Computed values

[r2SCAN meta-GGA] Ba2AlTaS6 in R-3m (remark: has imaginary modes): most negative phonon frequency = -64 cm^-1, frequency of the highest phonon mode = 446 cm^-1
[r2SCAN+rVV10] SbSCl in Pnma (remark: has imaginary modes): most negative phonon frequency = -23 cm^-1, frequency of the highest phonon mode = 338 cm^-1, maximum ωLO(Γ) = 338 cm^-1
[r2SCAN meta-GGA] Y5NiPb3 in P63/mcm (remark: has imaginary modes): most negative phonon frequency = -32 cm^-1, frequency of the highest phonon mode = 189 cm^-1
[r2SCAN+rVV10] CaSn5Se6 in C2/m (remark: has imaginary modes): most negative phonon frequency = -16 cm^-1
[r2SCAN meta-GGA] VO(SeO4) in C2/c (remark: has imaginary modes): most negative phonon frequency = -441 cm^-1, frequency of the highest phonon mode = 960 cm^-1
[r2SCAN+rVV10] ordered InSe0.75S0.25 in Pmn21 (remark: has imaginary modes): most negative phonon frequency = -14 cm^-1, frequency of the highest phonon mode = 324 cm^-1, maximum ωLO(Γ) = 323 cm^-1
[r2SCAN meta-GGA] Heusler Ni2MnGe (remark: has imaginary modes): most negative phonon frequency = -22 cm^-1, frequency of the highest phonon mode = 267 cm^-1
[r2SCAN+rVV10] InSbS3 in C2/m (remark: has imaginary modes): most negative phonon frequency = -62 cm^-1, frequency of the highest phonon mode = 329 cm^-1, maximum ωLO(Γ) = 324 cm^-1
[r2SCAN meta-GGA] Ba4YCuW2O12 in P4/mmm (remark: has imaginary modes): most negative phonon frequency = -81 cm^-1
[r2SCAN meta-GGA] V2O5 in Pbam (remark: has imaginary modes): most negative phonon frequency = -105 cm^-1, frequency of the highest phonon mode = 1051 cm^-1, maximum ωLO(Γ) = 1051 cm^-1
[r2SCAN+U] GeWF6 in R-3 (remark: has imaginary modes): most negative phonon frequency = -302 cm^-1, frequency of the highest phonon mode = 607 cm^-1
[r2SCAN meta-GGA] Li2SrNb2O7 in I4/mmm (remark: has imaginary modes): most negative phonon frequency = -106 cm^-1, frequency of the highest phonon mode = 901 cm^-1, maximum ωLO(Γ) = 837 cm^-1
[r2SCAN meta-GGA] NdRu2P2 in I4/mmm (remark: has imaginary modes): most negative phonon frequency = -39 cm^-1, frequency of the highest phonon mode = 401 cm^-1
[r2SCAN+U] Ba2MnPdO6 in R-3m (remark: has imaginary modes): most negative phonon frequency = -109 cm^-1, frequency of the highest phonon mode = 688 cm^-1
[r2SCAN+rVV10] KN2SO2F5 in P21/m (remark: has imaginary modes): most negative phonon frequency = -30 cm^-1, frequency of the highest phonon mode = 1466 cm^-1, maximum ωLO(Γ) = 1466 cm^-1
[r2SCAN meta-GGA] AuInGeSe3 in Cmcm (remark: has imaginary modes): most negative phonon frequency = -52 cm^-1, frequency of the highest phonon mode = 230 cm^-1, maximum ωLO(Γ) = 230 cm^-1
[r2SCAN meta-GGA] Pb3Zr2TiO9 in Cm (remark: has imaginary modes): most negative phonon frequency = -23 cm^-1, frequency of the highest phonon mode = 816 cm^-1, maximum ωLO(Γ) = 777 cm^-1
[r2SCAN meta-GGA] RbTa(PO4)2 in C2/m (remark: has imaginary modes): most negative phonon frequency = -30 cm^-1, frequency of the highest phonon mode = 1296 cm^-1
[r2SCAN+rVV10] Ag2HgGeSe2S2 in Fmm2 (remark: has imaginary modes): most negative phonon frequency = -7 cm^-1
[r2SCAN+rVV10] Ba2Cu2S3 in C2/m (remark: has imaginary modes): most negative phonon frequency = -16 cm^-1, frequency of the highest phonon mode = 330 cm^-1, maximum ωLO(Γ) = 329 cm^-1
[r2SCAN meta-GGA] K3SbO4 in P2/c (remark: has imaginary modes): most negative phonon frequency = -44 cm^-1, frequency of the highest phonon mode = 639 cm^-1, maximum ωLO(Γ) = 639 cm^-1
[r2SCAN meta-GGA] Y3AsS6 in Cmc21 (remark: has imaginary modes): most negative phonon frequency = -31 cm^-1, frequency of the highest phonon mode = 377 cm^-1, maximum ωLO(Γ) = 375 cm^-1
[r2SCAN meta-GGA] SrLa2Sc2O7 in I4/mmm (remark: has imaginary modes): most negative phonon frequency = -150 cm^-1, frequency of the highest phonon mode = 777 cm^-1, maximum ωLO(Γ) = 744 cm^-1
[r2SCAN meta-GGA] Ti2Co in Fd-3m (remark: has imaginary modes): most negative phonon frequency = -57 cm^-1, frequency of the highest phonon mode = 308 cm^-1
[r2SCAN meta-GGA] Ca2ZnSi2O7 in P-421m (remark: has imaginary modes): most negative phonon frequency = -24 cm^-1, frequency of the highest phonon mode = 1091 cm^-1, maximum ωLO(Γ) = 1091 cm^-1
[r2SCAN meta-GGA] cubic antiperovskite Ca3AuN (remark: has imaginary modes): most negative phonon frequency = -35 cm^-1, frequency of the highest phonon mode = 417 cm^-1
[r2SCAN+U] BiFeO4 in I41/a (remark: has imaginary modes): most negative phonon frequency = -52 cm^-1
[r2SCAN meta-GGA] thortveitite-type Zn2P2O7 (remark: has imaginary modes): most negative phonon frequency = -59 cm^-1, frequency of the highest phonon mode = 1223 cm^-1, maximum ωLO(Γ) = 1220 cm^-1
[r2SCAN+rVV10] Bi2InS4F in C2/m (remark: has imaginary modes): most negative phonon frequency = -105 cm^-1, frequency of the highest phonon mode = 347 cm^-1
[r2SCAN meta-GGA] SmCo2In in Pmma (remark: has imaginary modes): most negative phonon frequency = -89 cm^-1, frequency of the highest phonon mode = 258 cm^-1
[r2SCAN+rVV10] HgGeSe in Pmn21 (remark: has imaginary modes): most negative phonon frequency = -10 cm^-1, frequency of the highest phonon mode = 237 cm^-1, maximum ωLO(Γ) = 236 cm^-1
[r2SCAN meta-GGA] K3TmV2O8 in P-3m1 (remark: has imaginary modes): most negative phonon frequency = -48 cm^-1, frequency of the highest phonon mode = 1012 cm^-1, maximum ωLO(Γ) = 1012 cm^-1